Computed values

| Crystal | Case | Functional | Remark | E_slab+ads − E_slab − E_ads,free [eV] | E(adsorbate/surface) − E(surface) − ½E(Cl2) [eV] |
|---|---|---|---|---|---|
| atomic Cl adsorbed on amorphous SiO2 with 4.1 Si-CH3 per nm² | coverage 0.69 per nm² | rev-vdW-DF2//r2SCAN+rVV10 | not checked against measurements; one small patch, and a learned potential made the glass; at best metastable, as a reacted form is lower in r2SCAN+rVV10 | -0.47 | 0.95 |